{"compound": "CaCu5-type YNi5", "method": "PBEsol", "net magnetization [μ_B/atom]": 0.23}